DFT results

grain-boundary Ta in fcc Cu (Σ17 symmetric tilt, (410) plane, [001] axis) (solute on the Cu site 1.9 Å away from the interface plane, boundary area of 0.79 nm² per solute atom) was studied in r²SCAN (remark: this method missed its lab check), where its segregation energy from a substitutional site in bulk Cu (negative if bound) equals -0.23 eV.